First-principles data

r2SCAN meta-GGA predicts that Sc11Ni4Cu9 (space group Cmmm) has a bulk resistivity times mean free path along the axis where the product is largest of 20.8 ×10⁻¹⁶ Ω m².

r2SCAN meta-GGA predicts that tetragonal Sr2Pt3Ga4Sn (space group P-4m2, tetragonal) has a bulk resistivity times mean free path along the axis where the product is largest of 45.5 ×10⁻¹⁶ Ω m².

r2SCAN meta-GGA predicts that orthorhombic SrPdAl4 (space group Pmma, orthorhombic) has a bulk resistivity times mean free path along the axis where the product is largest of 35.1 ×10⁻¹⁶ Ω m².

r2SCAN meta-GGA gives orthorhombic NiIr5Zn6 (space group Cmmm, orthorhombic) a bulk resistivity times mean free path along the axis where the product is largest of 10.4 ×10⁻¹⁶ Ω m².